Calculated properties

SnPt2Se6 [#12], +0.5% axial strain in the [010] direction by HSE06+D3(BJ) -> calculated E_gap 0.95 eV
SrNi2Ga2 [Fddd] by MACE-MPA-0 (machine-learned potential) -> formation energy -0.42 eV per atom